## PtCo2Rh in I-4m2, No. 119
GGA-PBEsol results
remark: without LO-TO splitting
ω_max(Γ): 225 cm^-1

## LiCu2Si in Fm-3m, Fe substituting for Cu, 1 in 16
r²SCAN results
unit cell dimension a: 5.699 Å
avg. dopant–NN distance (8 neighbors): 2.456 Å
relative change in volume per atom: -0.148 %

## Sn4Au5(001) surface in I4/m, No. 87, 6.1-Å-thick slab
GGA-PBEsol results
E_surf: 0.47 J/m²

## PbCd2Hg2Se5 in P1, neutral Cd vacancy (site 1 of 2), 30-atom cell, from the pure elements
r²SCAN results
remark: doubtful: it includes the strain energy of another functional's geometry
energy of formation: 2.56 eV

## Ga5In3P8 in Cm, No. 8
r²SCAN results
unit cell dimension a: 6.881 Å
unit-cell parameter b: 3.972 Å
c-axis lattice parameter: 26.18 Å

## V2MgO2F8 in C2/m, No. 12, nanosheet, thickness of 2 layers
r2SCAN+rVV10 results
cleavage energy E_cl: 0.17 J/m²

## Co3Ir2(110) surface in I4/mmm, No. 139, 5.6-Å-thick slab
r²SCAN results
electronic DOS in a window of about ±0.2 eV centered on the Fermi energy: 1.112 states/eV per atom
spin polarisation in the vicinity of the Fermi level: -25.96 %
highest spin moment of any atom: 2.104 Bohr magnetons

## PdCoSb2 in P-3m1, No. 164, neutral interstitial O atom, calculated in a cell of 36 atoms
HSEsol results
electronic DOS in a window of about ±0.4 eV centered on the Fermi energy: 0.396 states/eV per atom

## Pt2Ni3Ru in Amm2, No. 38
SevenNet-0 (machine-learned potential) results
arithmetic mean of the Voigt and Reuss shear moduli: 55.04 GPa
Young's modulus (Voigt–Reuss–Hill average): 153.4 GPa
highest phonon frequency at q = 0 for the cell used in the calculation: 230.2 cm^-1
energy of mixing ΔE_mix (reference states: RuNi5 and RuPt5, both in space group Amm2): -3.760 meV/atom
Poisson's ratio (Hill): 0.394
polycrystalline longitudinal sound velocity: 4.743 km s⁻¹

## PbGeTeO6(11-20) surface in P312, No. 149, 7.7-Å-thick slab
HSE results
average nearest-neighbor distance: 1.897 Å
extent of the slab's atomic coordinates along the surface normal: 7.484 Å
shortest interatomic distance: 1.720 Å

## Pt5Sc2Ge in Pbam, No. 55, Lu substituting for Sc, 1 out of 8
GGA-PBEsol results
ΔE_sub: 0.14 eV

## Bi3Sr2 in C2/m, No. 12, Ge substituting for Bi (9-fold site), 1 out of 15
r²SCAN results
unit cell dimension a: 9.103 Å
unit-cell parameter b: 9.645 Å
c-axis lattice parameter: 4.623 Å
avg. dopant–NN distance (9 neighbors): 3.301 Å
relative change in volume per atom: -1.674 %

## V5Cs2O13 in I4mm, No. 107, neutral vacancy on the Cs sublattice, 40-atom cell, chemical potentials of the pure elements
r²SCAN results
energy of formation: 4.30 eV

## InGa5Sb3BiAs2 in Pm
DFT-LDA results
remark: doubtful: it includes the strain energy of another functional's geometry
energy of mixing ΔE_mix (reference states: InGa5Sb3As3 and InGa5Sb3Bi3, both in space group Pmm2): 5.976 meV/atom

## CuScBaSe3(010) surface in P2_1/m, No. 11, 8.0-Å-thick slab
HSE results
ionization potential (IP): 5.36 eV

## NbZrTe4 in C2/m, No. 12
r2SCAN+D3(BJ) results
average layer spacing d_avg: 6.771 Å